Computed values

r²SCAN ΔSCF on r²SCAN+rVV10 geometries gives a Si atom (bonded to H and 3 C) of intact adsorbed SiHMe3 on clean, dimerized Si₀.₅Ge₀.₅(100) with p(2x2) dimer buckling (areal coverage of 0.82 per square nanometer) (remark: its lab check passed, but had no case like this; one random arrangement of the alloy) a Si 2p3/2 initial-state shift vs. the substrate line of 0.51 eV.